huntite-type CeSc3(BO3)4 by Boltzmann equation in r²SCAN => off-diagonal share of κ_lat at 300 K with the r2SCAN meta-GGA 29.42 %, mean relative phonon linewidth at 300 K (r2SCAN) 3.6 %
pabstite (BaSnSi3O9) by Boltzmann equation in r²SCAN => off-diagonal share of κ_lat at 300 K with the r2SCAN meta-GGA 10.5 %, ratio of κL in the most conductive direction to that in the least conductive at 300 K (Boltzmann transport, r²SCAN) 1.56, minimum over directions of the lattice thermal conductivity κl at 300 K from r2SCAN Boltzmann transport 2.87 W/mK, mean relative phonon linewidth at 300 K (r2SCAN) 1.7 %, BTE-calculated mean phonon thermal conductivity κph at 300 K using the r²SCAN functional 3.41 W/mK
Sc2OSe2 [No. 12] by Boltzmann equation in r²SCAN => off-diagonal share of κ_lat at 300 K with the r2SCAN meta-GGA 3.15 %, ratio of κL in the most conductive direction to that in the least conductive at 300 K (Boltzmann transport, r²SCAN) 2.50, minimum over directions of the lattice thermal conductivity κl at 300 K from r2SCAN Boltzmann transport 4.29 W/mK, mean relative phonon linewidth at 300 K (r2SCAN) 1.4 %, BTE-calculated mean phonon thermal conductivity κph at 300 K using the r²SCAN functional 7.16 W/mK